Computed values

PBEsol ΔSCF on r²SCAN+rVV10 geometries gives a Cl atom (bonded to Al; accepting an H bond from O; one of 3 alike) of intact adsorbed AlCl3 on AlN (101̄0) face with all top aluminum sites singly occupied by OH and all top nitrogen sites singly occupied by hydrogen (coverage 1.08 per nm²) (remark: its lab check passed, but had no case like this; the surface is metastable, as it has a lower form; a bond of the surface opens) a Cl 2p3/2 BE (vs. E_vac of the adsorbate-free surface, one-point calibration to experiment) of 203.58 eV.

HSE06 ΔSCF on r²SCAN+rVV10 geometries gives a Cl atom (in Cl4Si2; bonded to Si; one of 4 alike) of the adsorbed product of the step N-Si(SiCl3)Cl2* + H → N-Si(SiCl3)Cl* + HCl (earlier: Si2Cl6 binds at N-H and loses Cl as HCl; SiCl3 = trichlorosilyl) on β-Si₃N₄(0001) (6.0 NH₂/nm², 6.0 NH/nm²) (coverage 0.67 per nm²) (remark: its lab check passed, but had no case like this; the product may have lower forms) a Cl 2p3/2 BE (vs. E_vac of the adsorbate-free surface, one-point calibration to experiment) of 204.55 eV.

PBEsol ΔSCF on r²SCAN+rVV10 geometries gives a Cl atom (bonded to Mo) of intact adsorbed MoO2Cl2 on In₂O₃(111) (bixbyite, clean surface) (coverage 0.56 per nm²) (remark: its lab check passed, but had no case like this; at best metastable, as a reacted form is lower; less sure, as electrons probably drifted into a level that the hole pulls down) a Cl 2p3/2 BE (vs. E_vac of the adsorbate-free surface, one-point calibration to experiment) of 204.25 eV.

r²SCAN ΔSCF on r²SCAN+rVV10 geometries gives a Cl atom (bonded to 3 Cu of the surface) of the adsorbed product of the step AlCl3 → AlCl2* + Cl* on bare Cu(111) (coverage 1.14 per nm²) (remark: its lab check passed, but had no case like this; the product may have lower forms) a Cl 2p3/2 BE (vs. E_F, one-point calibration to experiment) of 198.30 eV.

PBEsol ΔSCF on r²SCAN+rVV10 geometries predicts that a Cl atom (bonded to Ga, and to Al of the surface; one of 3 alike) of intact adsorbed GaCl3 on clean (0001)-oriented α-Al₂O₃ surface (coverage 0.73 per nm²) (remark: its lab check passed, but had no case like this) has a Cl 2p3/2 BE (vs. E_vac of the adsorbate-free surface, one-point calibration to experiment) of 205.00 eV.

HSE06 ΔSCF on r²SCAN+rVV10 geometries predicts that a surface Cl atom (bonded to Al of the adsorbate; 2.4 Å above the adsorbate-free surface's top heavy atom) beside reacted AlMe2(OiPr) (split into C4H10AlClO (with Cl from the slab, with no bond to the surface) and CH3 (on Ge)) on Si₀.₅Ge₀.₅(100)-2×1 with 1 ML of Cl (one on every dimer atom) (coverage 0.82 per nm²) (remark: its lab check passed, but had no case like this; one random arrangement of the alloy; other products may be lower) has a Cl 2p3/2 BE (vs. E_vac of the adsorbate-free surface, one-point calibration to experiment) of 204.44 eV.

PBEsol ΔSCF on r²SCAN+rVV10 geometries predicts that a Cl atom (in AlCl2; bonded to Al) of the adsorbed product of the step AlCl3 → AlCl2* + Cl* on bare Ta(110) (coverage 0.81 per nm²) (remark: its lab check passed, but had no case like this; the product may have lower forms; a charge-transfer final state, so the main line may lie higher) has a Cl 2p3/2 BE (vs. E_F, one-point calibration to experiment) of 198.77 eV.

r²SCAN ΔSCF on r²SCAN+rVV10 geometries gives a Cl atom (bonded to In of the surface) of reacted Si2Cl6 (split into Cl5Si2 (on P) and Cl (on In)) on bare InP(110) (coverage 0.68 per nm²) (remark: its lab check passed, but had no case like this; other products may be lower) a Cl 2p3/2 BE (vs. E_vac of the adsorbate-free surface, one-point calibration to experiment) of 202.63 eV.

HSE06 ΔSCF on r²SCAN+rVV10 geometries gives a Cl atom (in Cl3Ti; bonded to Ti) of the adsorbed product of the step O-H* + TiCl4 → O-TiCl3* + HCl on hydroxylated monoclinic ZrO2(-111), with 4.5 bridging OH per nm² (coverage 0.75 per nm²) (remark: its lab check passed, but had no case like this; the product may have lower forms) a Cl 2p3/2 BE (vs. E_vac of the adsorbate-free surface, one-point calibration to experiment) of 202.77 eV.

RPBE ΔSCF on r²SCAN+rVV10 geometries gives a Cl atom (bonded to Si, and to Ru of the surface; one of 2 alike) of intact adsorbed SiMe2Cl2 on bare Ru(0001) (coverage 0.99 per nm²) (remark: its lab check passed, but had no case like this; at best metastable, as a reacted form is lower) a Cl 2p3/2 BE (vs. E_F, one-point calibration to experiment) of 200.29 eV.

r²SCAN ΔSCF on r²SCAN+rVV10 geometries predicts that a Cl atom (bonded to Si; one of 2 alike) of intact adsorbed SiCl2 on α-SiO₂(0001) (quartz) with 9.7 geminal Si–OH groups per nm² (coverage 0.70 per nm²) (remark: its lab check passed, but had no case like this) has a Cl 2p3/2 BE (vs. E_vac of the adsorbate-free surface, one-point calibration to experiment) of 204.53 eV.

PBEsol ΔSCF on r²SCAN+rVV10 geometries gives a Cl atom (bonded to Al, and to Zn of the surface; Cl-Al 2.38 Å, Cl-surface Zn 2.30 Å) of intact adsorbed AlCl3 on hydroxylated (0001) slab of wurtzite ZnO (bridging OH: 5.6 nm⁻²) (coverage 0.92 per nm²) (remark: its lab check passed, but had no case like this; the slab has an unscreened polarization field; partly dissociated, with a bond stretched by over 18%; the slab's own field lowers the top's lines by roughly 0.2 eV against the substrate's; at best metastable, as a reacted form is lower; a bond of the surface opens) a Cl 2p3/2 BE (vs. E_vac of the adsorbate-free surface, one-point calibration to experiment) of 202.13 eV.

PBEsol ΔSCF on HSE06 geometries predicts that an added Cl atom (bonded to 1 Si at 2.01 Å; 4.9 Å into the amorphous SiO2 from the interface) at a Si dangling bond (backed by three O) with added Cl (charge 0; 4.6 Å into the amorphous SiO2 from the interface) in a stack of SiO₂ on (110) silicon (remark: atoms' shifts narrowly missed their lab check; one small model of the interface) has a Cl 2p3/2 BE (vs. Si VBM, calibrated to one measured peak) of 199.58 eV.

PBEsol ΔSCF on r²SCAN+rVV10 geometries predicts that a Cl atom (in Cl3Hf; bonded to Hf, and to Ga of the surface) of reacted HfCl4 (split into Cl3Hf (on F and Ga) and Cl (on Ga)) on fluorinated β-Ga₂O₃(010) with 2.9 terminal F/nm² and 8.7 bridging F/nm² (coverage 0.73 per nm²) (remark: its lab check passed, but had no case like this; the surface is metastable, as it has a lower form; other products may be lower) has a Cl 2p3/2 BE (vs. E_vac of the adsorbate-free surface, one-point calibration to experiment) of 205.79 eV.

HSE06 ΔSCF on r²SCAN+rVV10 geometries predicts that a Cl atom (bonded to Mo) of intact adsorbed MoO2Cl2 on pristine In₀.₅Ga₀.₅As (110) facet (coverage 0.69 per nm²) (remark: its lab check passed, but had no case like this; the alloy is an ordered stand-in; less sure, as electrons probably drifted into a level that the hole pulls down) has a Cl 2p3/2 BE (vs. E_vac of the adsorbate-free surface, one-point calibration to experiment) of 203.54 eV.

PBEsol ΔSCF on r²SCAN+rVV10 geometries gives a Cl atom (in Cl2Ga; bonded to Ga, and to Ta of the surface; one of 2 alike) of reacted GaCl3 (split into Cl2Ga (on Ta) and Cl (on Ta)) on distorted form of the adsorbate-free c-TaN(100) surface (coverage 0.65 per nm²) (remark: its lab check passed, but had no case like this; the thin slab distorts; the surface is metastable, as it has a lower form; the slab is probably too thin, so it may be 0.4 eV off; other products may be lower) a Cl 2p3/2 BE (vs. E_F, one-point calibration to experiment) of 199.00 eV.

PBEsol ΔSCF on r²SCAN+rVV10 geometries gives a Cl atom (bonded to Hf, and to Hf of the surface; accepting an H bond from N; one of 2 alike) of intact adsorbed HfCl4 on aminated monoclinic HfO2(001), with 3.8 bridging NH2 and 3.8 bridging OH per nm² (coverage 0.95 per nm²) (remark: its lab check passed, but had no case like this; the surface is metastable, as it has a lower form) a Cl 2p3/2 BE (vs. E_vac of the adsorbate-free surface, one-point calibration to experiment) of 203.14 eV.

RPBE ΔSCF on r²SCAN+rVV10 geometries predicts that a Cl atom (bonded to Ta; one of 4 alike) of intact adsorbed TaCl5 on (111) surface of TiN with a full oxygen overlayer where the next nitrogen layer would lie and hydrogen on every third oxygen atom (coverage 1.08 per nm²) (remark: its lab check passed, but had no case like this; an idealized termination; a bond of the surface opens) has a Cl 2p3/2 BE (vs. E_F, one-point calibration to experiment) of 198.88 eV.

r²SCAN ΔSCF on r²SCAN+rVV10 geometries predicts that a Cl atom (in AlCl; bonded to Al) of the adsorbed product of the step O-H* + O-AlMeCl* → (O)2AlCl* + CH4 (earlier: AlMe2Cl monomer binds at O-H and loses Me as CH4) on amorphous Ta2O5 with 4.7 OH per nm² (coverage 0.79 per nm²) (remark: its lab check passed, but had no case like this; one small patch, and a learned potential made the glass; the surface is metastable, as it has a lower form; the product may have lower forms) has a Cl 2p3/2 BE (vs. E_vac of the adsorbate-free surface, one-point calibration to experiment) of 204.22 eV.

r²SCAN ΔSCF on r²SCAN+rVV10 geometries predicts that a Cl atom (bonded to Ti of the surface; one of 2 alike) of reacted SnCl4 (split into Cl2Sn (on Si and Ti) and 2 × Cl (on Ti)) on bare, unpassivated (001) surface of the C54 polymorph of TiSi₂ (coverage 0.64 per nm²) (remark: its lab check passed, but had no case like this; the thin slab distorts; the surface is metastable, as it has a lower form; other products may be lower) has a Cl 2p3/2 BE (vs. E_F, one-point calibration to experiment) of 197.96 eV.

PBEsol ΔSCF on r²SCAN+rVV10 geometries gives a Cl atom (in Cl2Si; bonded to Si) of reacted SiHCl3 (split into Cl2Si (on Rh), H (on Rh) and Cl (on Rh)) on bare Rh(111) (coverage 1.01 per nm²) (remark: its lab check passed, but had no case like this; other products may be lower) a Cl 2p3/2 BE (vs. E_F, one-point calibration to experiment) of 198.89 eV.

HSE06 ΔSCF on r²SCAN+rVV10 geometries predicts that a Cl atom (bonded to Hf; one of 4 alike) of intact adsorbed HfCl4 on (111)-oriented silicon with its outermost atoms capped 1:1 by OH (coverage 0.87 per nm²) (remark: its lab check passed, but had no case like this; an idealized termination) has a Cl 2p3/2 BE (vs. E_vac of the adsorbate-free surface, one-point calibration to experiment) of 203.27 eV.

r²SCAN ΔSCF on r²SCAN+rVV10 geometries gives a Cl atom (bonded to 3 Y of the surface) of reacted HfCl4 (split into Cl3Hf (on O and Y) and Cl (on Y)) on Y₂O₃(111) (bixbyite, clean surface) (coverage 0.52 per nm²) (remark: its lab check passed, but had no case like this; other products may be lower) a Cl 2p3/2 BE (vs. E_vac of the adsorbate-free surface, one-point calibration to experiment) of 203.11 eV.

PBEsol ΔSCF on r²SCAN+rVV10 geometries predicts that a Cl atom (bonded to In) of intact adsorbed InCl3 on clean Ir(111) (coverage 0.98 per nm²) (remark: its lab check passed, but had no case like this; at best metastable, as a reacted form is lower; a charge-transfer final state, so the main line may lie higher) has a Cl 2p3/2 BE (vs. E_F, one-point calibration to experiment) of 197.80 eV.